When the band of the O-C stretch of CH3 bonded to O (the lower in wavenumber of 2 such; 2 modes per cell) at the reacting site after the step O-H* + Hf(OMe)4 → O-Hf(OMe)3* + MeOH on (0001)-oriented α-Al2O3 with a hydroxylated surface (15.3 bridging OH sites/nm²) (cell covering 1.4 square nanometres) is calculated with r²SCAN+rVV10 (remark: the product may have lower forms), the bond length averaged over the stretching bonds is 1.404 Å, the k∥ (Cartesian, interatomic, along the bond) is 22.5 eV/Å² and the contribution of the assigned motion to the band is 67 %.
We ran r²SCAN+rVV10 on a freestanding ZnO thin film with (100) surfaces and 6 cation layers derived from the Fm-3m rocksalt structure (clean surface) (remark: not checked against measurements) and found that its bond length averaged over cation layer 1 as counted from each of the two surfaces is 2.125 Å, its bond length averaged over cation layer 2 as counted from each of the two surfaces is 2.132 Å and its bond length averaged over cation layer 3 as counted from each of the two surfaces is 2.129 Å.
When an ordered monolayer of the phosphonic acid C18H39O3P (R-PO(OH)2 → RPO3H* + ½ H2, R = octadecyl) on bare Cu(100) surface (molecular coverage 3.94 nm⁻², 1 per periodic cell) is calculated with optB88-vdW on rev-vdW-DF2 geometries (remark: not checked against measurements), the grafting energy per molecule from the vapour onto the ungrafted surface (favourable when negative) is -3.83 eV.
When the reaction O-[C4H12NSi]* + Hf(NMe2)4 → O-Hf(NMe2)3* + [C4H12NSi]NMe2 (Hf(NMe2)4 = tetrakis(dimethylamido)hafnium) at a full inhibitor layer of bis(dimethylamino)dimethylsilane (bound by SiMe2(NMe2)2 + H* → SiC4H12N* + C2H7N; 2.0 per nm²) on β-Si3N4(0001) surface with OH and NH densities of 6.0 and 6.0 nm⁻², respectively (cell footprint 1.50 nm²) is calculated with rev-vdW-DF2//r²SCAN+rVV10 (remark: not checked against measurements; from a constrained structure, not a true saddle; the slab has a lower form), the transition-state energy referenced to the reactants at infinite separation is 3.29 eV and the barrier height measured from the adsorbed state is 3.83 eV.
When the EI fragmentation Ti(SiH3)Cl3 + e⁻ → [SiH3]⁺ + TiCl3 + 2e⁻ (gas phase) is calculated with ωB97M-V//ωB97X-D3(BJ) (remark: not checked against measurements), the thermochemical threshold at 0 K is 9.57 eV.
When the reaction Ti(CH3CH(CH3)O)2(NH)* → Ti(CH3CH(CH3)OH)(CH3CH(CH3)O)N* on N/Ti-terminated TiN(100) is calculated with r²SCAN+rVV10//rev-vdW-DF2 (remark: this method puts whole depositions too far uphill), the reaction energy relative to isolated adsorbed species, without coadsorbate interactions is 1.72 eV.
When thermal atomic layer deposition of Mo on Mo(110) from MoOCl3 and SiH4, with MoOCl3 dosed first (doses: 10 Pa for 2 s then 100 Pa for 10 s, with 5 s purges) is calculated with a mean-field microkinetic model on optB88-vdW//rev-vdW-DF2 (worse than guessing on published processes) (remark: this model missed its lab check; some by-products' volatility is assumed; saturation is unsure, as dense layers rebuild the surface; self-limited growth, with solid Si favoured; the outcome rests on a by-product's vapour pressure, which is very unsure), the net growth per cycle (GPC) of Mo at 100 °C is 1.8 atoms/nm².
When the second transition state in the aqueous oxidation of the Ge-Ge bond of Ge(GeH3)2F-GeH3 (a cluster model of germanium) by H2O2 (3 further explicit waters, etchant at 1 mol/L, multistep oxidation; at this point: Ge-O forms, Ge-Ge breaks and O-O breaks) is calculated with ωB97M-V/SMD//B3LYP-D4, the Ge-Ge Wiberg bond order (bond to the leaving group) is 0.73, the q_IAO(central Ge) is 0.61 e and the partial charge on the leaving germanium from intrinsic atomic orbital analysis is 0.29 e.
When the aqueous cleavage of the Ti-N bond of Ti(OOH)(OH)2-NHTi(OH)3 (a cluster model of titanium nitride in peroxide) by HF (3 added explicit waters, c(etchant) = 1 mol/L, via initial addition of the new group to the metal) is calculated with ωB97M-V/SMD//B3LYP-D4 (remark: this method missed its lab check; the change with temperature is unreliable; the metal has fewer neighbors than in many solids, so may react far more easily than its film; the metal may hold too few waters; ωB97M-V's barriers on metals are below measured ones; forms with a further bridge, which can be much lower, were left out), the Gibbs free energy barrier at 80 °C (largest rise from the reactants or any preceding minimum) is 33.1 kJ/mol and the lg(k/s⁻¹) per bond from Eyring theory at 80 °C and c(etchant) = 1 mol/L is 8.0.
We ran HSE06 on r²SCAN geometries on an O atom (bonded to 1 Ga and 2 Zn at 1.83 to 1.97 Å) in amorphous phase of In-Ga-Zn-O with 1:1:2 cation stoichiometry (quenched structure 2, no defects) (remark: such values missed their lab check; a learned potential made the glass) and found that its oxygen-17 quadrupolar coupling C_Q is 5.38 MHz.
We ran LDA on tetragonal (P42/nmc) ZrO2 with Si on 12.5% of the cation sites (stress-free, one quasi-random Zr28Si4O64 cell) (remark: not checked against measurements; the tetragonal cell is distorted, and is tetragonal only on average) and found that its mean electronic dielectric constant is 5.27.
When an As vacancy in zinc blende gallium arsenide in F-43m, no. 216 (lowest-energy configuration for each charge state) is calculated with r2SCAN, the relaxation volume in charge state +1 with the Fermi level at the valence band maximum is -7.3 Å³, the relaxation volume of the defect with charge +1, electron chemical potential at the CBM is 10.4 Å³, the minimum dE_f/dε over defect orientations for biaxial tensile strain in the (001) plane, q = +1, EF at the VBM is 16 meV/%, the max. slope of formation energy vs. (001) biaxial tensile strain across orientational variants of the defect, q = +1, EF = VBM is 82 meV/%, the strain derivative of the defect formation energy for uniaxial stress along [110] (tensile strain positive), charge state +1, EF at the VBM, minimum over defect orientations is -11 meV/% and the maximum strain derivative of the defect formation energy over orientations, uniaxial tension along [110], charge state +1, Fermi level at the VBM is 92 meV/%.